DFT results

Task: estimate the r2SCAN+rVV10//rev-vdW-DF2 result for the reaction BH2F* → BH2* + F* on Rh(100) (remark: the same calculation in rev-vdW-DF2 missed its lab check; the path may rise further; only an estimate, as no saddle converged; further bonds break past the saddle).
Answer: activation energy (E$_a$) relative to the adsorbed reactant state 0.01 eV and E$_{TS}$ relative to the gas-phase reactant -0.13 eV

Task: estimate the RPBE//rev-vdW-DF2 result for Ir(cyclo[C(CH$_2$)CHCHCHCH])* → Ir* + cyclo[C(CH$_2$)CHCHCHCH]* on the Ir(211) surface bearing 3.7 O per nm² (surface cell area 1.09 nm²) (remark: the barrier may be far too high, as the path may not begin at the reactant's lowest pose; the layer rearranges into a higher form than its reference, and a lower one may exist; DFT didn't follow the whole path).
Answer: activation energy (E$_a$) relative to the adsorbed reactant state 2.16 eV and reverse reaction barrier with respect to separately adsorbed products 1.21 eV